1. Pca2₁ Hf0.5Zr0.5O2 with 12.5% In on cation sites, compensated by vacancies on 3.12% of O sites, zero stress, single Hf14Zr14In4O62 SQS cell, homogeneous polarization switching with polar and spacer layers interchanged: DFT (r2SCAN) (remark: not checked against measurements) ferroelectric switching barrier 41.8 meV per formula unit, total energy change on polarization reversal with the dopant configuration frozen 29.9 meV per formula unit, half of the polarisation reversal 2P_s along the c-axis 40.4 μC cm⁻²
2. Pca2₁ Hf0.5Zr0.5O2 with 6.25% Sc on cation sites, compensated by vacancies on 1.56% of O sites, (111)-oriented film at +1% biaxial strain, single Hf15Zr15Sc2O63 special quasirandom structure, lowest unconstrained polarization-switching path found for 32 formula units: DFT-PBEsol (remark: not checked against measurements) ferroelectric switching barrier 37.1 meV per formula unit
3. wurtzite-structure GaN, biaxially strained (+1%) (0001) film, coherent polarization reversal through the layered hexagonal phase: r2SCAN+rVV10 (remark: not checked against measurements) ferroelectric switching barrier 534.7 meV per formula unit
4. polar orthorhombic (Pca21) HfO2 with In on 12.5% of the cation sites and Ta on 12.5% of the cation sites, stress-free, one quasi-random Hf24In4Ta4O64 cell, uniform polarization reversal with oxygen crossing the cation planes, through Pbcm: DFT (r2SCAN) (remark: not checked against measurements) ferroelectric switching barrier 167.2 meV per formula unit, total energy change on polarization reversal with the dopant configuration frozen 2.2 meV per formula unit, half of the polarisation reversal 2P_s along the c-axis 70.6 μC cm⁻²
5. Pca2₁ ZrO2 with 3.12% Ba on cation sites, compensated by vacancies on 1.56% of O sites, biaxially strained (+1%) (111) film, single Zr31BaO63 SQS, coherent polarization reversal by exchange of the polar and nonpolar spacer layers: DFT (LDA) (remark: not checked against measurements) ferroelectric switching barrier 46.5 meV per formula unit, total energy change on polarization reversal with the dopant configuration frozen 24.3 meV per formula unit, half of the polarisation reversal 2P_s along the c-axis 50.0 μC cm⁻²
6. Ga0.75Sc0.25N (wurtzite), La content 2.08% of cation sites, stress-free, one Ga35Sc12LaN48 SQS, homogeneous ferroelectric reversal along the path through the layered-hexagonal nonpolar reference: DFT (r2SCAN) (remark: not checked against measurements) ferroelectric switching barrier 280.9 meV per formula unit, total energy change on polarization reversal with the dopant configuration frozen 7.0 meV per formula unit, half of the polarisation reversal 2P_s along the c-axis 119.8 μC cm⁻²
7. wurtzite AlN co-doped with Zn (8.33% of cation sites) and Si (8.33% of cation sites), (0001)-oriented film at -2% biaxial strain, single Al40Zn4Si4N48 special quasirandom structure, lowest unconstrained polarization-switching path found for 48 formula units: r2SCAN+rVV10 (remark: not checked against measurements) ferroelectric switching barrier 95.1 meV per formula unit
8. Pca2₁ Hf0.5Zr0.5O2 with 6.25% Al on cation sites, compensated by vacancies on 1.56% of O sites, (001)-oriented film at -3% biaxial strain, single Hf15Zr15Al2O63 special quasirandom structure, lowest unconstrained polarization-switching path found for 32 formula units: DFT (r2SCAN) (remark: not checked against measurements) ferroelectric switching barrier 31.9 meV per formula unit
9. wurtzite Al0.83Sc0.17N with Ga on 50% of the cation sites, stress-free, one quasi-random Ga24Al16Sc8N48 cell, uniform polarization reversal through the layered hexagonal structure: HSE06 on r2SCAN+rVV10 geometries (remark: not checked against measurements) ferroelectric switching barrier 288.0 meV per formula unit
10. ZrO2 (polar orthorhombic, Pca2_1) co-doped with Al on 12.5% and Ti on 6.25% of cation sites, with charge-compensating vacancies on 3.12% of the O sublattice, stress-free, one Zr26Al4Ti2O62 SQS, most favourable unconstrained ferroelectric reversal path identified in a cell of 32 f.u.: DFT-PBEsol (remark: not checked against measurements) ferroelectric switching barrier 4.9 meV per formula unit
11. polar orthorhombic (Pca21) ZrO2 with Sn on 6.25% of the cation sites, stress-free, one quasi-random Zr30Sn2O64 cell, uniform polarization reversal with oxygen crossing the cation planes, through Pbcm: DFT (r2SCAN) (remark: not checked against measurements) ferroelectric switching barrier 143.6 meV per formula unit, total energy change on polarization reversal with the dopant configuration frozen 0.2 meV per formula unit, half of the polarisation reversal 2P_s along the c-axis 70.8 μC cm⁻²
12. polar orthorhombic (Pca21) HfO2, (011) film, +3% biaxial strain, homogeneous switching via Pbcm with O crossing the cation planes: DFT (LDA) (remark: not checked against measurements) ferroelectric switching barrier 155.2 meV per formula unit, half of the polarisation reversal 2P_s along the c-axis 71.5 μC cm⁻²
13. Y,Ta-codoped polar orthorhombic HfO2 (Pca2₁) with 12.5% Y and 12.5% Ta on the cation sites, zero stress, single Hf24Y4Ta4O64 SQS cell, homogeneous polarization switching with polar and spacer layers interchanged: HSE06 on r2SCAN+rVV10 geometries (remark: not checked against measurements; may be too low, as this method's own top may lie elsewhere; another path to the same state is lower) ferroelectric switching barrier 27.5 meV per formula unit
14. Pca2₁ Hf0.5Zr0.5O2 with 6.25% Ca on cation sites, compensated by vacancies on 3.12% of O sites, unstressed, one Hf15Zr15Ca2O62 SQS, uniform polarization inversion, SA-type oxygen displacement across the cation planes, Pbcm structure on the path: DFT (r2SCAN) (remark: not checked against measurements) ferroelectric switching barrier 151.2 meV per formula unit, total energy change on polarization reversal with the dopant configuration frozen 1.3 meV per formula unit, half of the polarisation reversal 2P_s along the c-axis 65.0 μC cm⁻²
15. AlN (wurtzite), In content 33.3% of cation sites, (0001)-oriented film at +2% biaxial strain, single Al32In16N48 special quasirandom structure, lowest unconstrained polarization-switching path found for 48 formula units: DFT (LDA) (remark: not checked against measurements) ferroelectric switching barrier 87.9 meV per formula unit
16. Sn-doped, O-deficient polar orthorhombic Pca2_1 HfO2 with Sn on 3.12% of cation sites and uncompensated vacancies on 1.56% of O sites, stress-free, one Hf31SnO63 SQS, most favourable unconstrained ferroelectric reversal path identified in a cell of 32 f.u.: r2SCAN+rVV10 (remark: not checked against measurements; the path passes a structure below both polar states; the saddle is unconfirmed; a path that begins at a vacancy wasn't tried) ferroelectric switching barrier 58.6 meV per formula unit